At the r2SCAN+rVV10 level, a free-standing Hf0.5Zr0.5O2 slab (parent phase: antipolar orthorhombic Pbca, orientation: (001), cation layers: 6) (indexed on a 10.0 × 5.2 × 5.1 Å cell, Hf and Zr in alternate planes, bare, doped with 1 Ge for Hf per 53 Å² cell, dopants in the middle layers) (remark: not checked against measurements) shows a solution energy (taking up rutile GeO2 and giving off monoclinic HfO2) of 1.101 eV per Ge and a magnitude of the change on doping in the vacuum-level step of 0.11 eV.
At the DFT-r2SCAN level, a Zn atom (bonded to 4 O at 1.86 to 2.04 Å) in amorphous In-Zn oxide (In:Zn = 1:5) (defect-free, quenched sample 5) (remark: such values missed their lab check; a learned potential made the glass) shows a quadrupole coupling C_Q of ⁶⁷Zn of -26.2 MHz and a field-gradient asymmetry η of 0.21.
At the LAK on r2SCAN geometries level, an O atom (bonded to 3 Ga; to 3 Ga and 1 Zn without the defect; 3.88 Å from the defect) at interstitial H (charge +1; as a hydroxyl; nearest metals Ga at 2.4 Å, In at 2.5 Å, Ga at 2.5 Å, Ga at 2.8 Å and Ga at 3.0 Å) in amorphous In-Ga-Zn oxide (In:Ga:Zn = 2:3:1) (remark: such values missed their lab check; a learned potential made the glass; includes a lasting rearrangement of the glass) shows a quadrupole coupling C_Q of ¹⁷O of 4.50 MHz.
According to PBEsol on HSE06 geometries, Ir substituting for Si (IrSi) in zinc blende SiGe (space group F-43m) (an ordered alloy, charge 0, spin 1/2, about C3v symmetry, nucleus: Ge with 4 Si at 2.40 Å, 5.99 Å from the atom with the most spin, mean of 3 alike) has a net spin on the atom (in its Voronoi cell) of 0.018 electrons.
According to BEEF-vdW on rev-vdW-DF2 geometries, an ordered monolayer of the amine C18H39N (R-NH2 → RNH2*, R = octadecyl) on (110) face of bare copper (packing density 5.58 molecules/nm², 1 per supercell) (remark: not checked against measurements) has a work function of the uncoated surface of 4.65 eV.
According to r2SCAN+rVV10 with PBEsol's Born charges and ε∞, Sr5Ti4O13:La,Al (RP structure, 2 La_Sr and 2 Al_Ti per 2 f.u.) (lowest-energy arrangement found, stress-free, space group P-1, axes of the ideal Ruddlesden-Popper cell with a ≤ b, single domain at 0 K, clamped strain) (remark: this method missed its lab check; its symmetry isn't settled) has a mean static permittivity of 52.9, a static permittivity along a of 65.0, a static permittivity along b of 65.1 and a static permittivity along c of 28.6.
According to r2SCAN-D4/SMD//B3LYP-D4, the wet-etch step in which aqueous F⁻ breaks the In-O bond of the In2O3 cluster model InCl2(H2O)-OIn(OH)2(H2O) (1 M etchant, 3 more waters treated explicitly, bond from the metal to the incoming group forms first) (remark: this method missed its lab check; includes the metal's uptake of water; the metal may hold too few waters; forms with a further bridge, which can be much lower, were left out) has a Gibbs energy of the reactant complex relative to the separated reactants (25 °C) of -60.9 kJ/mol, a Gibbs energy of the first transition state relative to the separated reactants (In-F forms, 25 °C) of -27.0 kJ/mol, a Gibbs energy of the intermediate relative to the separated reactants (with the bond whole and a new group other than water on the metal, 25 °C) of -68.9 kJ/mol, a Gibbs energy of the second transition state relative to the separated reactants (In-O breaks, 25 °C) of -28.2 kJ/mol and a Gibbs energy of the product complex relative to the separated reactants (25 °C) of -38.5 kJ/mol.
At the PBEsol on HSE06 geometries level, the S–B complex (SC–BC) in 4H-silicon carbide (4H polytype, charge 0, spin 1/2, on the hexagonal site of C and the quasi-cubic site of C, about C1 symmetry, nucleus: C with 4 Si at 1.84 to 1.90 Å, 1.84 Å from the atom with the most spin) (remark: probably depends on the cell's size; rough, as it's sensitive to the k-mesh) shows an isotropic ¹³C hyperfine coupling a of 27.4 MHz and an axial ¹³C hyperfine coupling b (A∥ = a + 2b) of 1.23 MHz.
At the dielectric-dependent r2SCAN hybrid on r2SCAN geometries level, O interstitial at the B-core 30° Shockley partial dislocation in boron arsenide (space group F-43m) (Burgers vector 1/6⟨112⟩, line along ⟨110⟩, glide plane (111), core structure: glide set, with its core atoms paired along the line, one defect per 13.5 Å of line) (remark: the same calculation in r2SCAN missed its lab check in Si) shows a binding energy to the dislocation (positive if they attract, charge 0) of 2.28 eV.
According to B2GP-PLYP-D3(BJ)//ωB97X-D3(BJ), the gas-phase dissociative ionization e⁻ + TaF4(SMe) → TaF4 + SMe⁺ (rearranged) + 2 e⁻ (remark: not checked against measurements) has a thermochemical threshold energy at 0 K of 11.27 eV.
According to HISS, the S–Bi complex (SGe–BiGe) in germanium (N↑ − N↓ equivalent to 1 μB at q = 0 and 0 μB at q = -1) (remark: it has rearranged away from the named sites; one charge is never the lowest (negative U); this method missed its lab check) has a transition level above valence band (0/-1) of 0.93 eV and a transition level below conduction band (0/-1) of 0.13 eV.
At the DFT-r2SCAN level, the W–Sr complex (WHf–SrHf) in monoclinic hafnium oxide (charge state 0) (remark: such values missed their lab check, which had only other elements) shows an initial-state Hf 4f binding-energy shift from the perfect crystal (one atom 4.5 Å from the defect's centre, the lower in value of 2 sorts there) of -0.09 eV and an initial-state Hf 4f binding-energy shift from the perfect crystal (one atom 4.5 Å from the defect's centre, the higher in value of 2 sorts there) of 0.14 eV.
According to HSE06 on r2SCAN geometries, an O atom (bonded to 3 In and 1 Zn; 2.81 Å from the defect) at an O vacancy (charge +2; the missing O was bonded to 2 In and 2 Zn; nearest metals Zn at 2.3 Å, In at 2.3 Å, In at 2.4 Å, Zn at 2.9 Å and Zn at 3.2 Å) in amorphous In-Ga-Zn oxide (In:Ga:Zn = 1:1:2) (remark: such values missed their lab check; a learned potential made the glass; includes a lasting rearrangement of the glass) has a quadrupole coupling C_Q of ¹⁷O of 1.94 MHz.
At the ωB97M-V with measured sublimation enthalpies and rev-vdW-DF2's formation energy of the solid level, the reaction Ni(iPr-dad)2(g) + 1/3 Si3H8(g) → NiSi(s) + 2 iPr-dad(g) + 4/3 H2(g) (iPr-dad: 1,4-diisopropyl-1,4-diazabutadiene) (remark: this method missed its lab check) shows a reaction enthalpy at 298 K of -1.15 eV.
At the DFT-r2SCAN level, Cu substituting for Nb (CuNb) in B-niobium pentoxide (space group C2/c) (remark: the spin is unsure) shows a local moment on the Cu atom (charge -3, in its PAW sphere) of 0.71 μB.
According to harmonic transition-state theory on RPBE//rev-vdW-DF2, the reaction IrCl(CO)3* → IrCl(CO)2* + CO* on Si-terminated IrSi(011) (axes b < a < c) precovered with 7.6 I per nm² (simulation cell of 1.57 nm² in the surface plane) (remark: no saddle was found on the path; may be too fast, as any rise to the separated fragments isn't counted) has a log10 of the reaction probability per collision from the gas (300 °C, if the layer doesn't block it) of -11.2.